First-principles data

1. amorphous oxide of Ga and Zn in the atomic ratio 1:5, O atom (bonded to 2 Ga and 1 Zn; 2.72 Å from the defect) at an O vacancy holding one H (charge -1; as H on metal; the missing O was bonded to 2 Ga and 1 Zn; nearest metals Ga at 1.4 Å, Ga at 1.6 Å, Zn at 1.7 Å, Zn at 3.2 Å and Zn at 3.3 Å): LAK on r2SCAN geometries (remark: such values missed their lab check; a learned potential made the glass; it may ionize in a larger cell; metals trap two of the electrons, and in HSE06 such forms are almost never as stable as charge +1) quadrupole coupling C_Q of ¹⁷O 4.57 MHz
2. bare β-Si3N4 (0001) surface, C atom (in C8H12Pt; bonded to 3 H and Pt; C-Pt 2.00 Å) of reacted Pt(MeCp)Me3 (split into C9H15Pt (on N and Si) and H (on N)), coverage = 0.67/nm2: PBEsol ΔSCF on r2SCAN+rVV10 geometries (remark: not checked against measurements; the surface is metastable, as it has a lower form; other products may be lower) core-level C 1s binding-energy shift (relative to C bonded to 3 H and Pt in gaseous Pt(MeCp)Me3) 1.05 eV